* wurtzite Al₀.₆₇Sc₀.₃₃N(0001) grown on Mo(110) and capped with W(110), under short-circuit conditions, 8 cation planes thick, ordered alloy with zigzag chains of the rarer cation, bcc Mo and bcc W strained to fit the film, abrupt single-domain model, polarized away from the top interface, planes counted from the interface that the polarization points away from: r2SCAN+rVV10 (remark: not checked against measurements) polar cation–anion offset (out of plane, cation plane no. 7) 0.51 Å, polar cation–anion offset (out of plane, cation plane no. 8) 0.55 Å